We ran hybrid DFT (HSE06) on As₃KSn₃ (space group Pnma) and found that its theoretical lowest direct bandgap is 1.42 eV, its theoretical electronic band gap Eg with SOC included is 1.31 eV, its crystallographic density Dx is 4.72 g cm⁻³ and its energy above the lowest-energy combination of other phases is -50 meV/atom.